Calculated properties

| crystal | symmetry | case | method | remark | result |
|---|---|---|---|---|---|
| the bcc Mo(110) / 7.8 C atoms per nm² / fcc Cu(111) junction | - | listed from the bottom up, matched at 11:14 surface cells, strained by up to 1.7%, each crystal's close-packed rows turned from the last one's by 4° | DFT-PBEsol | the same calculation in r2SCAN missed its lab check; an idealized interface; a lower structure may exist | work of separation along the weakest cleavage plane 3.16 J/m² |
| bismuth substituting for barium at the 180-degree domain wall on (100) in tetragonal BaTiO3 | - | biaxially clamped to SrTiO3 along a and b, defect charge state +1, located at (0, 0, 0) of the paraelectric parent cell, periodic wall area 65 Å² per defect, wall moved without bending | r2SCAN on r2SCAN+rVV10 geometries | not checked against measurements; the defect partly reverses its neighbours; uncorrected for its images' field, which can attract the wall | energy barrier for the domain wall to step through the defect in the easier direction 0.151 eV; barrier to the wall stepping through the defect in the less favorable direction 0.534 eV; overall energy barrier for the domain wall to pass the defect, easier direction 0.535 eV; overall energy barrier for the domain wall to pass the defect, harder direction 0.536 eV |
| gas-phase reaction Ir(acac)(cod) → Ir(cod) + acac | - | acac: acetylacetonato, cod: 1,5-cyclooctadiene | a collision-limit estimate on ωB97M-V//PBE0-D3(BJ) | not checked against measurements | log₁₀ of the upper-bound high-pressure-limit rate coefficient in s⁻¹ at 200 °C -32.5; log₁₀ of the upper-bound high-pressure-limit rate coefficient in s⁻¹ at 300 °C -23.0; log₁₀ of the upper-bound high-pressure-limit rate coefficient in s⁻¹ at 400 °C -16.3 |
| otherwise H-passivated Si(001)-2×1 surface | - | reaction CH3* + H* → CH4(g) (recombinative desorption) at neighbouring atoms of two dimers in one row (Ge-CH3 and Ge-H), 2.36 nm² slab cell | r2SCAN+rVV10 | - | ZPE correction to the activation barrier, measured from the start of the path -0.11 eV |
| adsorbate-free (111) surface of CoSi2 with Si/Co/Si as its top three atomic layers | - | surface Co atom (bonded to 7 Si, and to Al of the adsorbate; 0.6 Å below the adsorbate-free surface's top heavy atom) beside reacted AlMe2Cl (split into CH3AlCl (on Co and Si) and CH3 (on Si)), 0.91 nm⁻² coverage | RPBE ΔSCF on r2SCAN+rVV10 geometries | its lab check passed, but had no case like this; other products may be lower | Co 2p3/2 core-level shift with respect to the substrate line -0.04 eV |
| low-density amorphous structure of InGaZnO4 at 5.53 grams per cubic centimetre | - | In atom (neighbours O at 2.10, 2.12, 2.14 and 2.23 Å; H at 1.81 Å; nearest metal Ga at 3.16 Å; 1.81 Å from the defect) at interstitial H (charge -1; as H on metal; nearest metals In at 1.8 Å, In at 2.1 Å, Zn at 2.9 Å, In at 3.4 Å and In at 3.5 Å) | DFT-r2SCAN | such values missed their lab check, which had only other elements; a learned potential made the glass; usually not the lowest form at this charge | quadrupole coupling constant C_Q of ¹¹⁵In -108 MHz; EFG tensor asymmetry 0.50 |
| gaseous AlMe2(tBu) | - | name: (tert-butyl)dimethylaluminium | PBE0-D3(BJ)//ωB97X-D3(BJ) | - | IE_v 8.29 eV; adiabatic IE 7.46 eV |
| CCN adsorbed on Si-terminated IrSi(011) (axes b < a < c) | - | - | RPBE//rev-vdW-DF2 | the same calculation in rev-vdW-DF2 missed its lab check | ΔE_f (vs. CH4(g), NH3(g), H2(g)) 5.36 eV |
| rs-Al0.67Sc0.33N with 8.33 cation% In | - | cell and ions relaxed to zero stress, single Al28Sc16In4N48 SQS cell | r2SCAN+rVV10 | the same calculation in HSE06 missed its lab check | theoretical bandgap energy (counting any defect levels) 1.94 eV |
| a free-standing (112) film of 8 cation layers cut from tetragonal (P42/nmc) ZrO2 | - | indexed on a 3.6 × 3.6 × 5.2 Å cell, 1×2 cell, bare | one-shot HSE06 on r2SCAN+rVV10 orbitals and geometries | not checked against measurements; it may have no barrier to the lower form; only metastable; the k-mesh can miss a band edge | bulk-referenced EA on the higher-vacuum-level side of the slab 1.95 eV; bulk-referenced electron affinity (lower-vacuum-level side) 1.63 eV |
| subsurface H interstitial in Rh(110) | - | areal hydrogen concentration 1.6 nm⁻², lowest-energy configuration with the atom 2.15–4.3 Å below the surface | rev-vdW-DF2 | - | lowest of three vibrational eigenfrequencies with only the H atom free to move 630 cm⁻¹; middle of the three vibrational frequencies of H (host atoms fixed) 649 cm⁻¹; highest of three vibrational eigenfrequencies with only the H atom free to move 660 cm⁻¹ |
| L10 PdZn | P4/mmm | - | PBEsol + Boltzmann transport | the same calculation in r2SCAN missed its lab check | phonon-limited electrical resistivity along a at 673 K 10.9 uOhm cm; ρ_ph along the c axis at 673 K 5.76 uOhm cm; direction-averaged phonon-limited resistivity at 673 K 8.41 uOhm cm |
| amorphous oxide of In and Zn in the atomic ratio 1:5 | - | Zn atom (bonded to 4 O; 3.31 Å from the defect) at an O vacancy (charge 0; the missing O was bonded to 1 In and 4 Zn; nearest metals Zn at 1.7 Å, Zn at 1.7 Å, In at 2.3 Å, Zn at 2.3 Å and Zn at 2.4 Å) | DFT-r2SCAN | not checked against measurements; a learned potential made the glass; it may ionize in a larger cell; with the core hole its sign may differ | initial-state contribution to the Zn 1s binding energy shift from the average over Zn atoms in the defect-free film 0.28 eV; defect-induced initial-state shift in the Zn 1s binding energy of the same atom -0.05 eV |
| 4H-silicon carbide | P63mc, no. 186 | Sn atom occupying a C lattice site, 4H, C(h) site, neutral defects at 1×10²⁰ cm⁻³, 300 K, RTA | HSE06 (partly with r2SCAN force constants) + T-matrix and Boltzmann transport | the same calculation in r2SCAN missed its lab check; from a small supercell, whose images affect the defect strongly | frequency at which the cumulative κ_L reaches 50% of its total 2.6 THz; MFP below which phonons contribute 50% of the lattice thermal conductivity 800 nm |
| CsCl-type RuAl(110) / about 10 Å of melt-quenched Ti2ON / CsCl-type RuAl(110) junction | - | lowest-energy of 3 small samples, layers listed bottom to top, close-packed rows parallel | PBEsol + Landauer transport | the same calculation in r2SCAN missed its lab check on sharp joins of pure metals; a learned potential made the glass; the film is partly ordered | areal resistance 6.55 fΩ m²; ⟨R⟩, average electron reflection probability 89.9 %; Landauer–Büttiker conductance per unit area 0.1374 ×10¹⁵ S/m² |
| rutile tin dioxide | P42/mnm, no. 136 | Au atom occupying a Sn lattice site, charge +1, atom: O with 1 Au at 2.02 Å and 2 Sn at 2.09 to 2.11 Å, 2.0 Å from the defect | r2SCAN ΔSCF | such values missed their lab check | O 1s core-electron binding energy shift (ΔCEBE) relative to the pristine lattice 0.66 eV; O 1s initial-state CLS vs. defect-free bulk 1.18 eV; final-state contribution to the O 1s core-level shift relative to the perfect crystal -0.52 eV |
| amorphous In-Ga oxide (In:Ga = 3:1) | - | O atom (bonded to 2 In and 1 Ga; 2.89 Å from the defect) at interstitial H (charge -1; as a hydroxyl; nearest metals In at 2.4 Å, In at 2.5 Å, In at 2.6 Å, Ga at 2.9 Å and In at 2.9 Å) | LAK on r2SCAN geometries | such values missed their lab check; a learned potential made the glass; it may ionize in a larger cell; metals trap two of the electrons, and in HSE06 such forms are almost never as stable as charge +1 | oxygen-17 quadrupolar coupling C_Q 4.97 MHz |
| a free-standing (112) film of 8 cation layers cut from tetragonal (P42/nmc) HfO2 | - | indexed on a 3.6 × 3.6 × 5.2 Å cell, with 3 HCl taken up on each face per 36 Å² cell | r2SCAN+rVV10 | not checked against measurements; it may have no barrier to the lower form; only metastable | deviation of the cation interplanar spacing d_1,2 from its bulk value (planes indexed from the surface, averaged over the two film surfaces) -1.5 %; deviation of the cation interplanar spacing d_2,3 from its bulk value (planes indexed from the surface, averaged over the two film surfaces) -1.5 %; deviation of the cation interplanar spacing d_3,4 from its bulk value (planes indexed from the surface, averaged over the two film surfaces) 2.1 %; deviation of the cation interplanar spacing d_4,5 from its bulk value (planes indexed from the surface, averaged over the two film surfaces) -2.5 % |
| monoclinic (P21/c) ZrO2 with Y on 6.25% of the cation sites and Nb on 6.25% of the cation sites | - | clamped to the polar phase's (001) plane at 0% biaxial strain, in its own lowest orientation, one quasi-random Zr28Y2Nb2O64 cell | DFT-r2SCAN | not checked against measurements | pseudocubic short-axis length 5.080 angstrom; median of the three pseudocubic lattice parameters 5.293 angstrom; length of the longest pseudocubic cell edge 5.311 angstrom |
| amorphous SiOₓ with x = 1.75 (modelled as Si40O70) | - | one H2 molecule, at one cell's lowest site, centred 3.14 Å from the nearest atom of the undisturbed glass, closest contact H to O 2.94 Å, at rest | r2SCAN+rVV10 | the glass is a bond-switching model | harmonic vibrational frequency of the guest's highest mode with the glass atoms frozen 4350 cm⁻¹; 2nd largest harmonic wavenumber of the guest species with the host immobilized 240 cm⁻¹; 3rd largest harmonic wavenumber of the guest species with the host immobilized 180 cm⁻¹; rigid-host harmonic frequency ω of guest mode 4 (in descending order of frequency) 140 cm⁻¹ |
| (21-30)-oriented 180° domain wall in CdS with the wurtzite structure | - | stepped IDB* (a kink each 2½ cells), propagating through movement of those kinks, under -3% c-plane biaxial strain | DFT-PBEsol | not checked against measurements | domain wall formation energy per unit area 145.4 mJ/m²; DW migration barrier (whole wall, one step) 90.7 mJ/m²; polarisation change across the domain wall 119.2 μC cm⁻² |
| LaF3 (0001) | - | reaction La* + 3 F* + 2 THF(g) → La vacancy + LaF3(THF)2(g) at a top La atom (originally bonded to 9 F), lateral cell area of 1.33 nm² | RPBE//r2SCAN+rVV10 | not checked against measurements | ΔE_overall per atom removed 1.91 eV |
| CH3CH2CH3 adsorbed on Co(0001) | - | - | rev-vdW-DF2 | this method missed its lab check | binding energy to the surface (negative if bound) -0.34 eV; formation energy relative to CH4(g) and H2(g) 0.99 eV |
| sinoite (disilicon dinitride oxide) | - | Ru at an interstitial site | DD-RSH-CAM | a lower state may be missing; a charge may not be stable; this method missed its lab check on levels | ZPL energy for hole capture by the 0 charge state 5.08 eV; lattice relaxation energy for hole capture by the 0 charge state 2.90 eV; mean phonon energy of the q → q + 1 hole-capture transition with q = 0 49 meV; classical hole capture barrier (q = 0) 0.41 eV; emission maximum assuming radiative hole capture by a center of charge 0 2.18 eV; free-to-bound emission linewidth at room temperature (hole capture in charge state 0) 1.03 eV |
| a-SiO2 with OH coverage of 4.1 nm⁻² | - | C atom (in a molecule with no bond to the surface; bonded to 2 H, N and C; one of 2 alike) of intact adsorbed SiMe3(NEt2), 0.69 nm⁻² coverage | HSE06 ΔSCF on r2SCAN+rVV10 geometries | its lab check passed, but had no case like this; one small patch, and a learned potential made the glass; the surface is metastable, as it has a lower form; at best metastable, as a reacted form is lower | C 1s BE (vs. E_vac of the adsorbate-free surface, one-point calibration to experiment) 291.53 eV |
| gas-phase dissociative electron attachment e⁻ + AlMe3(thf) → AlMe2(thf)⁻ (as loosely held pieces) + CH3 | - | thf: tetrahydrofuran | r2SCAN-D4//ωB97X-D3(BJ) | not checked against measurements | thermodynamic energy threshold E_thr at 0 K 3.25 eV |
| MoSe2 (4 ML, layer sequence AbA BcB CbC BaB) | - | anion positions in capital letters, lowest atomic plane first | rev-vdW-DF2 | not checked against measurements | VBM relative to the vacuum level above -5.295 eV; energy of the conduction band bottom with the top-side vacuum level set to zero -4.360 eV |
| reaction Ir(EtCp)(cod)(g) + 9/4 CH3OH(g) → Ir(s) + 15/2 C2H4(g) + 9/4 CO(g) | - | cod: 1,5-cyclooctadiene | CCSD(T) with measured sublimation enthalpies | - | ΔH_rxn(298 K) 4.73 eV |
| wurtzite ZnO | P63mc | vacancy of Zn next to interstitial H, in its lowest form at each charge | DFT-HSE06 | not checked against measurements | (0/-) acceptor level above the valence band 0.70 eV; dε(0/-1)/dP, referenced to the VBM -14 meV/GPa; shift per unit pressure of the (0/-1) trap depth measured from the conduction band edge, E_C − E_T 31 meV/GPa |
| amorphous oxide of Ga and Zn in the atomic ratio 1:2 | - | O atom (bonded to 1 Ga and 3 Zn; to 1 Ga and 2 Zn without the defect; 2.95 Å from the defect) at an O vacancy (charge +2; the missing O was bonded to 2 Ga and 2 Zn; nearest metals Ga at 2.1 Å, Zn at 2.4 Å, Zn at 2.8 Å, Ga at 3.0 Å and Zn at 3.4 Å) | LAK on r2SCAN geometries | such values missed their lab check; a learned potential made the glass; includes a lasting rearrangement of the glass | oxygen-17 quadrupolar coupling C_Q -2.91 MHz |
| nitrogen substituting for oxygen in amorphous gallium zinc oxide with Ga:Zn = 1:5 | - | O site originally coordinated by four Zn atoms at 1.85, 1.94, 2.02 and 2.44 Å | DFT-r2SCAN | a learned potential made the glass; not checked against measurements, and a related check on crystals missed; the RPA puts such levels lower in energy; one site in one model; includes a lasting rearrangement of the glass | (+/-) transition level below the conduction band 0.69 eV |
| Si(111), with one H on each top Si atom | - | ordered monolayer of the alkene C6H12 (Si-H* + R-CH=CH2 → Si-CH2CH2R*, R = butyl), 3.91 molecules per nm², 2 per cell | BEEF-vdW on rev-vdW-DF2 geometries | this kind of calculation missed its lab check; such changes were mostly too negative | ΔWF upon coating (vacuum-level offset, band bending not included) -0.72 eV |